Computed values

compound, space group, system, theory, remark, E_surf [J m-2]
tantalum manganese boride TaMn2B4, #71, (112) slab, r2SCAN meta-GGA, -, 2.44
BNO4, P21/c, (100) surface, r2SCAN+rVV10, -, 0.10
K2MgSiO4(110) surface, #20, -, r2SCAN meta-GGA, -, 0.76
thallium zirconium fluoride TlZr3F13, #164, (10-10) slab, r2SCAN+rVV10, -, 0.36
ZrTiCr2SnGe(011) surface, #26, -, r2SCAN meta-GGA, -, 1.56
Mn5Ge3C, P63/mcm, (10-11) surface, r2SCAN meta-GGA, -, 1.14
Ca2TiReO6, P21/c, (100) surface, r2SCAN meta-GGA, may be polar, 1.52
Co-Ga compound Co3Ga, #123, (110) slab, r2SCAN meta-GGA, -, 1.79